1. gaseous NiCl2, 10 Pa in 100 Pa of N2: unimolecular rate theory on CCSD(T)//PBE0-D3(BJ) (remark: the same calculation in ωB97M-V missed its lab check on main-group rates; the vapour is mostly oligomers, which may decompose faster; faster routes may be missing; the program warned about an electronic state; a large T1 diagnostic) log10 of an upper bound on the total one-step unimolecular decomposition rate by way of monomers in s⁻¹ (100 °C) -43.5, log10 of an upper bound on the total one-step unimolecular decomposition rate by way of monomers in s⁻¹ (200 °C) -30.8, log10 of an upper bound on the total one-step unimolecular decomposition rate by way of monomers in s⁻¹ (300 °C) -22.7, log10 of an upper bound on the total one-step unimolecular decomposition rate by way of monomers in s⁻¹ (400 °C) -17.5
2. gas-phase DEA reaction e⁻ + BBr → B + Br⁻: PBE0-D3(BJ)//ωB97X-D3(BJ) (remark: not checked against measurements) thermochemical threshold energy at 0 K 1.15 eV
3. Al in Fm-3m, randomly placed interstitial N atoms, 5.8 per 100 lattice sites: r2SCAN on PBEsol geometries density of states at the Fermi level 0.35 states/(eV atom)
4. quartz (SiO₂) in P3₂21, Nb_Si defect, charge -1, spin 1, about C2 symmetry, nucleus: Si with 4 O at 1.58 to 1.63 Å, 3.2 Å from the atom with the most spin, mean of 2 alike: PBEsol on HSE06 geometries net spin on the atom (in its Voronoi cell) 0.010 electrons
5. amorphous SiO₂ capacitor with TiN(001) electrodes and 1.7 excess O atoms per nm², O atom (bonded to 2 Si at 1.64 to 1.67 Å with an angle of 94°; 4.2 Å into the amorphous SiO2 from the electrode's outer plane) in a stack: LAK ΔSCF on r2SCAN geometries (remark: atoms' shifts narrowly missed their lab check; one small model of the interface; the oxide's binding energies are probably too high) core-level O 1s binding energy (from the Fermi level, calibrated to one measured line) 532.65 eV
6. diamond cubic Si in Fd-3m, Sn on Si's site next to interstitial Si, charge +1, spin 1/2, about Cs symmetry, nucleus: Si with 4 Si at 2.35 to 2.44 Å and 1 Sn at 2.68 Å, 2.43 Å from the atom with the most spin, mean of 2 alike: r2SCAN on HSE06 geometries (remark: this charge is never the stable one) net spin on the atom (in its Voronoi cell) 0.040 electrons
7. clean Mo(110), surface Mo atom (bonded to H and 10 Mo; level with the adsorbate-free surface's top heavy atom; one of 4 alike) beside reacted SiH2I2 (split into Si (on Mo), 2 × H (on Mo) and 2 × I (on Mo)), adsorbed at an areal density of 0.89/nm²: r2SCAN ΔSCF on r2SCAN+rVV10 geometries (remark: its lab check passed, but had no case like this; other products may be lower) core-level Mo 3d5/2 binding energy (from the Fermi level, calibrated to one measured line) 227.74 eV, core-level Mo 3d5/2 binding-energy shift (relative to the substrate's own line) -0.16 eV, initial-state part of the Mo 3d5/2 shift (relative to the substrate's own line) -0.09 eV, final-state (screening) part of the Mo 3d5/2 shift (relative to the substrate's own line) -0.07 eV
8. an isolated pair of neutral F and Au atoms, lowest electronic state found, relative to the separate atoms: scalar-relativistic ωB97M-V (remark: not checked against measurements) interaction energy (1.2 Å apart) 24.01 eV, interaction energy (1.3 Å apart) 12.54 eV, interaction energy (1.4 Å apart) 5.598 eV, interaction energy (1.5 Å apart) 1.486 eV, interaction energy (1.6 Å apart) -0.878 eV, interaction energy (1.8 Å apart) -2.809 eV
9. Gd-doped 180° (110) domain wall (Gd on the Hf site) in the polar orthorhombic Pca2_1 phase of Hf₀.₅Zr₀.₅O₂, with the tetragonal pattern reversed and the polar layers in register, cations ordered in planes that alternate along c, charge -1, defect at (0.5, 0.5, 0) of the non-polar parent's cell, one defect per 74 Å² of wall, wall moving with oxygen crossing the cation plane: PBEsol on r2SCAN+rVV10 geometries (remark: not checked against measurements; depends on the cell's width) barrier for the same area of wall without the defect 0.256 eV
10. CuAl₂ intermetallic in I4/mcm, isolated 0.75 nm thick (101) slab, 12 atomic planes, both surfaces ending in Al 0.34 Å above the adjacent Cu plane as cut, ordered H overlayer adsorbed on the upper surface at a coverage of 4.3 atoms nm⁻²: PBEsol on rescaled r2SCAN geometries (remark: this method missed its lab check on elements' work functions) work function (mean of the top and bottom faces) 4.47 eV
11. the transition state of the gas-phase ligand exchange SiF4 + Al(CH3)2Cl → SiClF3 + Al(CH3)2F, singlet path, step 1 of 2: ωB97X-D3(BJ) magnitude of the imaginary frequency 86 cm-1, total Hirshfeld charge on the first reactant's atoms -0.13 e
12. C in Fd-3m, Cl on C's site, charge 0, spin 3/2, about C2v symmetry, nucleus: C with 4 C at 1.54 to 1.56 Å, 2.55 Å from the atom with the most spin, mean of 4 alike: DD-PBE0 on HSE06 geometries (remark: the ground state is unsure) isotropic ¹³C hyperfine coupling a 9.00 MHz, axial ¹³C hyperfine coupling b (A∥ = a + 2b) 0.47 MHz, net spin on the atom (in its Voronoi cell) 0.015 electrons
13. substitutional N on the O site in amorphous In-Zn-O (In:Zn = 5:1), 4-fold O site, pre-defect distances 1.97/2.01 Å to Zn and 2.16/2.18 Å to In: DD-PBE0 (remark: a learned potential made the glass; not checked against measurements, and a related check on crystals missed; one site in one model) transition level below conduction band (+1/-1) 0.60 eV, transition level above valence band (+1/-1) 1.81 eV
14. dissociative electron attachment to gas-phase ZrCl₃I yielding I⁻ and ZrCl₃: B2GP-PLYP-D3(BJ)//ωB97X-D3(BJ) (remark: not checked against measurements) thermochemical threshold energy at 0 K 0.64 eV
15. protonation of adsorbed acac by H₂O* to form Hacac* and OH* on Ir(111), Hacac: acetylacetone (enol), acac: acetylacetonate: optB88-vdW//rev-vdW-DF2 (remark: not checked against measurements) reaction energy (each species adsorbed separately) 0.35 eV
16. clean W(100), one impact of a neutral 15 eV He atom, incidence along the surface normal, impact parameter 1.45 Å with respect to first-layer W and 1.35 Å with respect to W at 1.5 Å depth, surface temperature 0 K, depth counted downward from the top host atom: r2SCAN molecular dynamics (remark: one trajectory, not a mean) depth of the projectile (at 16.2 fs) 0.67 Å, depth of the projectile (at 19.6 fs) 1.25 Å, depth of the projectile (at 27.5 fs) 2.31 Å, depth of the projectile (at 45.3 fs) 3.99 Å, depth of the projectile (at 85.5 fs) 5.94 Å, depth of the projectile (at 164.5 fs) 6.83 Å